First-principles data

compound  space group  method  remark  result
VMn2Co5  No. 139  r²SCAN  -  elastic stiffness C11 327 GPa; elastic stiffness C12 67.8 GPa; elastic stiffness C13 116 GPa; elastic stiffness C33 243 GPa; elastic stiffness C44 136 GPa; elastic stiffness C66 79.7 GPa
MgSc2F8  No. 12  r²SCAN  -  elastic stiffness C46 13.1 GPa
Ba3CuNb2O9  C2/m  r²SCAN  elastically unstable  elastic stiffness C11 280 GPa; elastic stiffness C12 88.0 GPa; elastic stiffness C13 88.0 GPa; elastic stiffness C22 236 GPa; elastic stiffness C23 77.1 GPa; elastic stiffness C33 272 GPa
cubic K3Sb  Fm-3m  r2SCAN+rVV10  -  elastic stiffness C11 20.0 GPa; elastic stiffness C12 14.0 GPa; elastic stiffness C44 17.4 GPa
Y3Au4Si4  Immm  r²SCAN  -  elastic stiffness C44 72.0 GPa; elastic stiffness C55 58.8 GPa; elastic stiffness C66 47.9 GPa
MnNbS4  No. 10  r2SCAN+rVV10  -  elastic stiffness C46 -0.9 GPa
Pt5In2S6  No. 14  r²SCAN  -  elastic stiffness C46 4.1 GPa
cubic CaHfF6  -  r²SCAN  -  elastic stiffness C11 164 GPa; elastic stiffness C12 11.0 GPa; elastic stiffness C44 8.7 GPa
YSe2S  No. 63  r2SCAN+rVV10  -  elastic stiffness C44 16.2 GPa; elastic stiffness C55 74.1 GPa; elastic stiffness C66 16.2 GPa
YRh2Si  No. 63  r²SCAN  -  elastic stiffness C11 206 GPa; elastic stiffness C12 119 GPa; elastic stiffness C13 120 GPa; elastic stiffness C22 225 GPa; elastic stiffness C23 140 GPa; elastic stiffness C33 232 GPa
AgCr5S8  No. 11  r²SCAN  -  elastic stiffness C46 0.2 GPa
LaTiMnGe2  No. 119  r²SCAN  -  elastic stiffness C11 151 GPa; elastic stiffness C12 52.0 GPa; elastic stiffness C13 55.9 GPa; elastic stiffness C33 142 GPa; elastic stiffness C44 66.6 GPa; elastic stiffness C66 53.0 GPa
La9In4  I4/m  r²SCAN  -  elastic stiffness C11 52.1 GPa; elastic stiffness C12 41.5 GPa; elastic stiffness C13 27.0 GPa; elastic stiffness C33 43.8 GPa; elastic stiffness C44 20.5 GPa; elastic stiffness C66 22.3 GPa
Y4PtSe2S  P2/m  r²SCAN  -  elastic stiffness C11 124 GPa; elastic stiffness C12 44.4 GPa; elastic stiffness C13 50.2 GPa; elastic stiffness C22 138 GPa; elastic stiffness C23 55.1 GPa; elastic stiffness C33 117 GPa
La2YSb3  No. 71  r2SCAN+rVV10  -  elastic stiffness C11 105 GPa; elastic stiffness C12 16.8 GPa; elastic stiffness C13 58.1 GPa; elastic stiffness C22 144 GPa; elastic stiffness C23 17.0 GPa; elastic stiffness C33 104 GPa
Ca3Cu2Zn2Si4  No. 71  r²SCAN  -  elastic stiffness C11 152 GPa; elastic stiffness C12 39.7 GPa; elastic stiffness C13 53.1 GPa; elastic stiffness C22 107 GPa; elastic stiffness C23 44.0 GPa; elastic stiffness C33 161 GPa
MnN2O2  No. 11  r2SCAN+rVV10  -  elastic stiffness C46 0.8 GPa
Ba8As4OF2  No. 139  r2SCAN+rVV10  -  elastic stiffness C11 56.6 GPa; elastic stiffness C12 52.8 GPa; elastic stiffness C13 22.3 GPa; elastic stiffness C33 92.9 GPa; elastic stiffness C44 13.6 GPa; elastic stiffness C66 24.6 GPa
Rh2AgSn  Fm-3m  r²SCAN  -  elastic stiffness C11 227 GPa; elastic stiffness C12 160 GPa; elastic stiffness C44 90.8 GPa
Ca2Rh4InSn3  No. 115  r²SCAN  -  elastic stiffness C11 129 GPa; elastic stiffness C12 78.0 GPa; elastic stiffness C13 97.5 GPa; elastic stiffness C33 142 GPa; elastic stiffness C44 21.3 GPa; elastic stiffness C66 38.2 GPa
KCdAsO4  No. 148  r²SCAN  -  elastic stiffness C11 96.3 GPa; elastic stiffness C12 45.5 GPa; elastic stiffness C13 36.1 GPa; elastic stiffness C33 107 GPa; elastic stiffness C44 15.4 GPa; elastic stiffness C14 2.7 GPa
Co3Al2B2  Cmmm  r²SCAN  -  elastic stiffness C44 131 GPa; elastic stiffness C55 164 GPa; elastic stiffness C66 132 GPa
TiTa2C3  No. 71  r²SCAN  -  elastic stiffness C44 203 GPa; elastic stiffness C55 270 GPa; elastic stiffness C66 205 GPa
C16H15NO2  No. 2  r2SCAN+rVV10  -  elastic stiffness C24 -1.5 GPa; elastic stiffness C25 -0.1 GPa; elastic stiffness C26 1.7 GPa; elastic stiffness C34 -0.5 GPa; elastic stiffness C35 -2.6 GPa; elastic stiffness C36 0.4 GPa
TlTcH2Cl8  C2/m  r2SCAN+rVV10  -  elastic stiffness C44 8.0 GPa; elastic stiffness C55 9.6 GPa; elastic stiffness C66 8.7 GPa; elastic stiffness C15 -0.9 GPa; elastic stiffness C25 -1.4 GPa; elastic stiffness C35 1.1 GPa
Sr2ScAlS5  No. 36  r²SCAN  -  elastic stiffness C44 26.4 GPa; elastic stiffness C55 40.3 GPa; elastic stiffness C66 36.0 GPa
La5Pb3I  No. 193  r²SCAN  -  elastic stiffness C11 100 GPa; elastic stiffness C12 36.9 GPa; elastic stiffness C13 29.3 GPa; elastic stiffness C33 67.2 GPa; elastic stiffness C44 27.9 GPa
Ca2Ga2SiO6(OH)2  No. 121  r²SCAN  -  elastic stiffness C11 152 GPa; elastic stiffness C12 63.3 GPa; elastic stiffness C13 71.2 GPa; elastic stiffness C33 146 GPa; elastic stiffness C44 48.0 GPa; elastic stiffness C66 41.7 GPa
Rb2SnAs2  No. 72  r2SCAN+rVV10  -  elastic stiffness C44 1.6 GPa; elastic stiffness C55 7.8 GPa; elastic stiffness C66 7.3 GPa
Sr3CaO4  No. 65  r²SCAN  -  elastic stiffness C44 59.5 GPa; elastic stiffness C55 68.9 GPa; elastic stiffness C66 60.0 GPa
Mg4Au5Sb  No. 123  r²SCAN  -  elastic stiffness C11 105 GPa; elastic stiffness C12 82.3 GPa; elastic stiffness C13 81.6 GPa; elastic stiffness C33 101 GPa; elastic stiffness C66 42.0 GPa
C6H15AgF6N3P  No. 2  r2SCAN+rVV10  -  elastic stiffness C24 -1.9 GPa; elastic stiffness C25 1.2 GPa; elastic stiffness C26 0.4 GPa; elastic stiffness C34 -3.0 GPa; elastic stiffness C35 -0.3 GPa; elastic stiffness C36 1.3 GPa